Calculated properties

interstitial nitrogen in the Σ5 (210)[001] symmetrical tilt grain boundary of face-centred cubic Cu, nitrogen at an areal density of one atom per 0.14 nm² of interface, tensile loading normal to the interface at 0 K, transverse lattice held constant, 30-site bicrystal with a minimum width of 3.6 Å and interfaces 12 Å apart, strain based on the impurity-free bicrystal's length; r2SCAN meta-GGA; distance between the Cu-N neighbours that the load stretches most (at 0% strain): 2.06 Å; largest inscribed sphere radius at 0% strain, with atoms treated as points: 2.1 Å